Crystal, Space group, Case, Theory, Remark, Result
monoclinic zirconium oxide, -, "interstitial oxygen (O_i), in the q = -2 charge state", r2SCAN, -, Bader charge of O (one atom 4.5 Å from the defect's centre) -1.36 e
amorphous SiO2 between TiN(001) electrodes with 1.7 more O per nm², -, O atom (bonded to 2 Si at 1.64 to 1.67 Å with an angle of 94°; 4.2 Å into the amorphous SiO2 from the electrode's outer plane) in a stack, r2SCAN, one small model of the interface, Bader charge of O (ground state) -1.66 e; gain of electrons on the atom with a core hole (in the bands within about 1 eV of the Fermi level) 0.00
rhombohedral lanthanum aluminum oxide, -, "oxygen–aluminum divacancy (V_O–V_Al), charge -1, atom: O with 1 Al at 1.83 Å and 4 La at 2.39 to 2.76 Å, 2.0 Å from the defect", r2SCAN, -, Bader charge of O (ground state) -1.45 e; change in the Bader charge of O (from the perfect crystal) 0.10 e
RuAl, Pm-3m, "O trapped at a vacancy of Al, O next to 2 Al and 2 Ru, one Ru atom moved from its own site to a site of Al", r2SCAN, -, Bader charge of O -1.45 e; Bader volume of O 11.5 Å³
gaseous (3-aminopropyl)triethoxysilane (APTES), -, "O atom (bonded to C and Si; one of 3 alike), free gas-phase molecule", r2SCAN on r2SCAN+rVV10 geometries, -, "Bader charge of O (ground state) -1.38 e; Bader charge of O (with the core hole, counting its charge) -0.78 e; range of the initial-state O 1s shifts over the like atoms (highest less lowest) 0.12 eV"
H-terminated Si(100)-(2×1) (one H per dimer atom), -, "O atom (in O3Ru; bonded to Ru, and to Si of the surface) of reacted RuO4 (split into O2Ru (on Si) and 2 × O (on Si)), surface coverage 0.85 nm⁻²", r2SCAN on r2SCAN+rVV10 geometries, other products may be lower, "Bader charge of O (ground state) -1.31 e; Bader charge of O (with the core hole, counting its charge) -0.83 e; adsorbate's gain of Bader electrons with the core hole (which overstates the charge transfer) 0.55"
amorphous Al2O3 with 7.2 OH groups/nm², -, "surface O atom (bonded to 3 Al; 3.3 Å below the adsorbate-free surface's top heavy atom) beside intact adsorbed CF2, surface coverage 0.90 nm⁻²", r2SCAN on r2SCAN+rVV10 geometries, "one small patch, and a learned potential made the glass; the surface is metastable, as it has a lower form; at best metastable, as a reacted form is lower; a bond of the surface opens", "Bader charge of O (ground state) -1.67 e; Bader charge of O (with the core hole, counting its charge) -0.95 e"
"SiO2(101) (α-cristobalite, single SiOH: 4.9 nm⁻²)", -, "O atom (in C5MoO5; bonded to C) of the adsorbed product of the step Mo(CO)6 → Mo(CO)5* + CO, surface coverage 0.61 nm⁻²", r2SCAN on r2SCAN+rVV10 geometries, the product may have lower forms, "Bader charge of O (ground state) -1.16 e; Bader charge of O (with the core hole, counting its charge) -0.68 e; adsorbate's gain of Bader electrons with the core hole (which overstates the charge transfer) 0.08"
HfZrO4, Pc, "W on Hf's site next to a vacancy of Hf, polar orthorhombic phase, Hf and Zr in alternate (001) planes, charge -2, atom: O with 2 Zr at 2.06 to 2.09 Å and 1 Hf at 2.12 Å, 2.3 Å from the defect", r2SCAN, -, Bader charge of O (ground state) -1.25 e; change in the Bader charge of O (from the perfect crystal) 0.09 e
monoclinic HfO2(-111) fluorinated to 18.3 F atoms/nm², -, "surface O atom (bonded to 2 Hf; 3.5 Å below the adsorbate-free surface's top heavy atom) beside reacted InMe3 (split into C2H6In (on F) and CH3 (on Hf)), surface coverage 0.76 nm⁻²", r2SCAN on r2SCAN+rVV10 geometries, "the surface is metastable, as it has a lower form; other products may be lower", "Bader charge of O (ground state) -1.19 e; Bader charge of O (with the core hole, counting its charge) -0.72 e"
amorphous HfO2 and amorphous SiO2 between TiN(001) electrodes with 1.7 more O per nm², -, "O atom (bonded to 1 H at 0.99 Å, 1 Si at 1.67 Å and 1 Ti at 2.19 Å; bonded to the added H; 2.1 Å into the amorphous SiO2 from the electrode's outer plane) at interstitial H (2.3 Å into the amorphous SiO2 from the electrode's outer plane) in a stack", r2SCAN, one small model of the interface, Bader charge of O (ground state) -1.48 e; gain of electrons on the atom with a core hole (in the bands within about 1 eV of the Fermi level) 0.00
"(0001) face of wurtzite-structure ZnO after hydroxylation, carrying 5.6 OH bridges per nm²", -, "O atom (in CH3O3S; bonded to S, and to Zn of the surface; accepting an H bond from O; one of 3 alike) of the adsorbed product of the step OH* + MeSO3H → O3SMe* + H2O, surface coverage 0.92 nm⁻²", r2SCAN on r2SCAN+rVV10 geometries, the slab has an unscreened polarization field; the product may have lower forms, "Bader charge of O (ground state) -1.36 e; Bader charge of O (with the core hole, counting its charge) -0.78 e; adsorbate's gain of Bader electrons with the core hole (which overstates the charge transfer) 0.17"
an extra O atom in amorphous TaC, -, "in one cell, at the highest saddle of the easiest endless path, with nearby atoms Ta 1.96, Ta 1.99, Ta 2.05 Å away", r2SCAN, a learned potential made the glass, Bader charge of O -1.24 e; rough partial volume of O 9.4 Å³; largest displacement of a host atom (one of C) 0.44 Å
alpha-stannous oxide, #129, "oxygen divacancy (V_O–V_O), charge +2, atom: O with 4 Sn at 2.15 to 2.43 Å, 2.4 Å from the defect", r2SCAN, the vacancy's electrons may be shared out unevenly, Bader charge of O (ground state) -1.31 e; change in the Bader charge of O (from the perfect crystal) 0.01 e
wurtzite beryllia, -, "vacancy–fluorine defect pair (V_O–F_O), charge +1, atom: O with 4 Be at 1.59 to 1.67 Å, 2.7 Å from the defect", r2SCAN, -, Bader charge of O (ground state) -1.74 e; change in the Bader charge of O (from the perfect crystal) -0.02 e
bare MgO(100) surface, -, "surface O atom (bonded to 4 Mg, and to Zr of the adsorbate; 0.4 Å above the adsorbate-free surface's top heavy atom) beside intact adsorbed Zr(NEtMe)4, surface coverage 0.71 nm⁻²", r2SCAN on r2SCAN+rVV10 geometries, -, "Bader charge of O (ground state) -1.62 e; Bader charge of O (with the core hole, counting its charge) -0.95 e"
"bare NiSi(010), in the setting Pnma, whose b is the shortest axis", -, "O atom (in O3Ru; bonded to Ru, and to Si and Ni of the surface) of reacted RuO4 (split into O3Ru (on Ni and Si) and O (on Si)), coverage 0.89 per nm²", r2SCAN on r2SCAN+rVV10 geometries, "the thin slab distorts; the surface is metastable, as it has a lower form; other products may be lower", "Bader charge of O (ground state) -1.32 e; Bader charge of O (with the core hole, counting its charge) -0.86 e; adsorbate's gain of Bader electrons with the core hole (which overstates the charge transfer) 0.66"
monoclinic gallia, -, "rhodium replacing gallium (Rh_Ga), 0 charge state, on the gallium site with 6 oxygen neighbors between 1.94 and 2.07 Å", r2SCAN, -, Bader charge of O (mean over 4 atoms 2.0 Å from the defect's centre) -1.20 e; Bader charge of O (mean over 2 atoms 2.1 Å from the defect's centre) -1.21 e; Bader charge of Ga (mean over 4 atoms 3.1 Å from the defect's centre) 1.99 e; Bader charge of Ga (one atom 3.3 Å from the defect's centre) 1.91 e; Bader charge of Ga (mean over 4 atoms 3.4 Å from the defect's centre) 1.91 e; Bader charge of O (one atom 3.4 Å from the defect's centre) -1.29 e
C-type scandium(III) oxide, -, "vacancy on the oxygen sublattice (V_O), charge +2, atom: O with 4 Sc at 2.00 to 2.34 Å, 2.7 Å from the defect", r2SCAN, -, Bader charge of O (ground state) -1.40 e; change in the Bader charge of O (from the perfect crystal) -0.02 e
"Ru(0001), with a full layer of H in fcc hollows", -, "O atom (bonded to 3 Ru of the surface) of adsorbed atomic O, coverage 0.99 per nm²", r2SCAN on r2SCAN+rVV10 geometries, "at best metastable, as a reacted form is lower; a bond of the surface opens", "Bader charge of O (ground state) -0.80 e; Bader charge of O (with the core hole, counting its charge) -0.63 e; adsorbate's gain of Bader electrons with the core hole (which overstates the charge transfer) 0.83"
m-HfO2(001) between two Ti3AlC(001) contacts, -, added O atom (bonded to 6 Ti at 2.02 to 2.11 Å; 2.1 Å into the electrode from the electrode's outer plane) at O on C's site (2.1 Å into the electrode from the electrode's outer plane) in a stack, r2SCAN, one small model of the interface; the stack's own moments are left out, Bader charge of O (ground state) -1.53 e
"Mo(110), with half a layer of O in threefold hollows (2×1)", -, "O atom (bonded to C, and to 2 Mo of the surface) of intact adsorbed benzaldehyde, coverage 0.89 per nm²", r2SCAN on r2SCAN+rVV10 geometries, -, "Bader charge of O (ground state) -1.10 e; Bader charge of O (with the core hole, counting its charge) -0.73 e; adsorbate's gain of Bader electrons with the core hole (which overstates the charge transfer) 0.70"
4H-SiC(0001) surface functionalized with one OH at each top-layer Si site, -, "surface O atom (bonded to Si, and to Mo of the adsorbate; level with the adsorbate-free surface's top heavy atom) beside the adsorbed product of the step O-H* + MoO2Cl2 → O-MoO2Cl* + HCl, surface coverage 1.02 nm⁻²", r2SCAN on r2SCAN+rVV10 geometries, an idealized termination; the product may have lower forms, "Bader charge of O (ground state) -1.39 e; Bader charge of O (with the core hole, counting its charge) -0.84 e"
c-indium sesquioxide, -, "calcium replacing indium (Ca_In), charge -1, on the In site with 6 O at 2.18 Å, atom: O with 3 In at 2.09 to 2.20 Å and 1 Ca at 2.31 Å, 2.3 Å from the defect", r2SCAN, -, Bader charge of O (ground state) -1.31 e; change in the Bader charge of O (from the perfect crystal) -0.02 e
sinoite (disilicon dinitride oxide), -, "hydrogen–phosphorus defect pair (H_i–P_Si), charge -2, atom: O with 1 Si at 1.55 Å, 1.6 Å from the defect", r2SCAN, -, Bader charge of O (ground state) -1.53 e; change in the Bader charge of O (from the perfect crystal) 0.11 e
RhSi, Pnma, "O trapped at a vacancy of Si, O next to 2 Si and 1 Rh", r2SCAN, -, Bader charge of O -1.44 e; Bader volume of O 11.2 Å³
bare C54-phase TiSi2(001), -, "O atom (bonded to Mo, and to Ti of the surface) of intact adsorbed MoO2Cl2, surface coverage 0.64 nm⁻²", r2SCAN on r2SCAN+rVV10 geometries, "the thin slab distorts; the surface is metastable, as it has a lower form; partly dissociated, with a bond stretched by over 18%; at best metastable, as a reacted form is lower", "Bader charge of O (ground state) -1.02 e; Bader charge of O (with the core hole, counting its charge) -0.71 e; adsorbate's gain of Bader electrons with the core hole (which overstates the charge transfer) 0.83"
clean Ge(100)-p(2×2) with buckled dimers, -, "O atom (in O2; bonded to O, and to Ge of the surface; one of 2 alike) of reacted O3 (split into O (on Ge) and O2 (on Ge)), surface coverage 0.78 nm⁻²", r2SCAN on r2SCAN+rVV10 geometries, other products may be lower, Bader charge of O (ground state) -0.64 e
clean h-La2O3(0001) surface, -, "surface O atom (bonded to La, and to Mo of the adsorbate; 1.8 Å above the adsorbate-free surface's top heavy atom) beside the adsorbed product of the step MoO2Cl2 → MoO2Cl* + Cl*, surface coverage 0.83 nm⁻²", r2SCAN on r2SCAN+rVV10 geometries, "the product may have lower forms; a little less sure, as it converged slowly", "Bader charge of O (with the core hole, counting its charge) -0.65 e"
rutile GeO2, P42/mnm, "Al on Ge's site next to interstitial H, charge 0", r2SCAN, -, "Bader charge of O (one atom 2.6 Å from the defect's centre, the higher in value of 2 sorts there) -1.30 e; Bader charge of O (one atom 2.7 Å from the defect's centre) -1.29 e; Bader charge of Ge (mean over 2 atoms 2.8 Å from the defect's centre) 2.57 e; Bader charge of O (one atom 2.9 Å from the defect's centre, the lower in value of 2 sorts there) -1.40 e; Bader charge of O (one atom 2.9 Å from the defect's centre, the higher in value of 2 sorts there) -1.30 e; Bader charge of O (one atom 3.4 Å from the defect's centre) -1.29 e"
bare TiN(100), -, "O atom (bonded to Ti of the surface) of adsorbed atomic O, coverage 0.86 per nm²", r2SCAN on r2SCAN+rVV10 geometries, a bond of the surface opens, "Bader charge of O (ground state) -0.96 e; Bader charge of O (with the core hole, counting its charge) -0.64 e; adsorbate's gain of Bader electrons with the core hole (which overstates the charge transfer) 0.67"
monoclinic HfO2(010) between TiN(001) electrodes with 7.5 more O per nm², -, O atom (bonded to 2 Ti at 1.93 to 2.14 Å and 2 Hf at 2.13 to 2.46 Å; 4.6 Å from the defect's centre; 1.9 Å into the monoclinic HfO2(010) from the electrode's outer plane) at an O vacancy (2.1 Å into the monoclinic HfO2(010) from the electrode's outer plane) in a stack, r2SCAN, one small model of the interface; includes a wider rearrangement of the stack, Bader charge of O (ground state) -1.26 e; gain of electrons on the atom with a core hole (in the bands within about 1 eV of the Fermi level) 0.00